RbLiH2Cl4 (I422) | r2SCAN meta-GGA | lowest optical phonon at the zone centre (negative if imaginary) -185.6 cm⁻¹ | mean electronic relative permittivity 2.546 | long-wavelength refractive index (mean over directions) 1.596 | birefringence (extraordinary less ordinary index) -0.135
InCuAu$_{4}$ (P3m1) | HSE06 hybrid DFT | theoretical band gap 0.0 eV
AlKS$_{2}$ (I$\bar{4}$m2) | DFT (PBEsol) | elastic Debye temperature 368.2 K
SnRbCsBrCl$_{3}$I$_{2}$ (C2) | vdW-DF-C09 | electron effective mass 0.42 electron masses
RaNa$_{4}$P$_{2}$ (R$\bar{3}$m) | HSE06 hybrid DFT (remark: without LO-TO splitting) | highest zone-center phonon 241 cm⁻¹
Li$_{2}$NaO$_{3}$ (R32) | MACE-MPA-0 (machine-learned potential) (remark: doubtful: the cell and its end members may not have kept one structure) | energy of mixing from LiO and NaO in the P-6m2 structure 104.0 meV/atom
In$_{2}$CdGeN$_{4}$ (I$\bar{4}$2m), lattice parameters set to ZnIn$_{2}$GeN$_{4}$ values | HISS+SOC | theoretical band gap 2.3 eV
ScCsSTe (R3m) | r²SCANh | theoretical smallest direct gap 2.243 eV
CdSb$_{2}$ (Pna2$_{1}$) | DFT (PBEsol) (remark: doubtful) | static dielectric constant 16
SnPbSr$_{2}$O$_{6}$ (P2$_{1}$/c), under 8 GPa | MACE-MPA-0 (machine-learned potential) (remark: without LO-TO splitting) | highest zone-center phonon 695 cm⁻¹
NbWTiC$_{3}$ (P3m1) | SevenNet-l3i5 (machine-learned potential) | shear modulus (Hill average) 137.6 GPa | Young's modulus (Hill average) 358.2 GPa | elastic constant C11 492.1 GPa | elastic constant C12 198.2 GPa | elastic constant C13 232.2 GPa | elastic constant C33 404.4 GPa
Al$_{3}$In$_{2}$RhY$_{3}$ (P$\bar{6}$2m) | optPBE-vdW | formation energy -0.7 eV per atom
AlNbTi (P6$_{3}$/mmc) | rev-vdW-DF2 (remark: doubtful: it includes the strain energy of another functional's geometry) | formation energy -0.3 eV per atom
Al$_{2}$AgNaS$_{4}$ (I$\bar{4}$) | HSE06 hybrid DFT (remark: doubtful: two programs disagree under PBEsol) | mean distance to the nearest neighbour 2.358 Å | lattice constant c 9.991 Å | mean distance from the Al site to its 4 nearest neighbours 2.258 Å
MoSiC$_{2}$ (R3m) | r2SCAN meta-GGA | resistivity times mean free path, ρλ (in the basal plane) 15.61 10⁻¹⁶ Ω m² | resistivity times mean free path, ρλ (along c) 51.79 10⁻¹⁶ Ω m²
PtIrMo$_{6}$ (P4/mmm) | r2SCAN meta-GGA | volume 15 Å³ per atom